cubic Sr2HfGeO6 in Fm-3m, #225
functional: MACE-MPA-0 (machine-learned potential)
atomic volume: 12.6 Å^3/atom

trigonal Ti2S2SeTe in P3m1, #156
functional: PBE+D3(BJ)
density: 4.811 g cm⁻³
nearest-neighbor distance averaged over all atoms: 2.486 Å
cell length a: 3.468 Å
c lattice constant: 12.14 Å
avg. NN distance at the Ti site (6 neighbors): 2.534 Å

Zn2Cd2SeTe3 in R3m, -2.4% biaxial strain in the (0001) plane
functional: MACE-MPA-0 (machine-learned potential)
ΔE vs. the undeformed cell: 9.405 meV atom⁻¹
mean in-plane stress σ_∥ (positive = tensile): -2.054 GPa

tetragonal Ba2CaTa3O9 in P4/mmm, #123
functional: PW91
remark: doubtful: it includes the strain energy of another functional's geometry
ΔH_f: -2.92 eV per atom

orthorhombic Sr2HfPbO6 in Amm2, #38
functional: GGA-PBEsol
average electron effective mass: 0.25 m_0

tetragonal Sr2TiRuO6 in P4/mmm, #123, ε_biax = +1.2% in the (100) plane
functional: GGA-PBEsol
average DOS within approximately ±0.2 eV of the Fermi level: 0.362 states/eV per atom
spin polarisation of the electronic states near the Fermi level: 11.74 %
maximum local spin moment: 0.279 μB

rutile iridium oxide, -2% uniaxial deformation along [110]
functional: GGA-PBEsol
remark: without LO-TO splitting
maximum zone-center phonon frequency (no LO-TO splitting): 798 1/cm
experimental value: unstrained IrO2 (rutile, P42/mnm): highest zone-centre phonon = 752 cm⁻¹ (A1g, highest of Raman-active modes only, Raman scattering)

R-phase bismuth ferrite, ε_biax = -1.5% in the (0001) plane
functional: RPBE
remark: not the ground state
net magnetization: 0.76 μB/atom
experimental value: BiFeO3 (perovskite): saturation moment per atom = 0.01 μB (in a saturating field, 5 K, weak ferromagnetism of canted antiferromagnet, epitaxial film, SQUID magnetometry)

trigonal K2Sb2TiS6 in P-3, #147
functional: MACE-MPA-0 (machine-learned potential)
elastic constant C44: 8.02 GPa

Ta2V3CN4 in P3m1, -1.2% biaxial strain in the (10-10) plane
functional: GGA-PBE
atomic volume: 9.6 Å^3/atom

trigonal Cu4InGa3O8 in P-3m1, #164, ε_biax = +3% in the (0001) plane
functional: GGA-PBE
cell length a: 3.196 Å
c lattice constant: 22.95 Å
density: 5.774 g cm⁻³
nearest-neighbor distance averaged over all atoms: 1.922 Å
minimum first-shell coordination distance d_min of Cu: 1.860 Å
maximum first-shell bond length around copper: 1.862 Å

3R-molybdenum ditelluride in R3m, #160, at a pressure of 1 GPa
functional: optB88-vdW
remark: doubtful: it includes the strain energy of another functional's geometry
enthalpy relative to the trigonal prismatic 2H phase: 3.33 meV atom⁻¹

TaNbN2 in P-6
functional: PET-MAD-S 1.6 (machine-learned potential)
atomic volume: 11.5 Å^3/atom

tetragonal CuSn3O4 in P4mm, #99
functional: r²SCAN
average DOS within approximately ±0.2 eV of the Fermi level: 0.201 states/eV per atom

Fe2PtNi in Pmmm, +3% biaxial strain in the (001) plane
functional: EAM (force field)
atomic volume: 12.2 Å^3/atom

hexagonal Ba2Ag2PSb in P-6m2, #187
functional: SevenNet-0 (machine-learned potential)
elastic constant C44: 16.73 GPa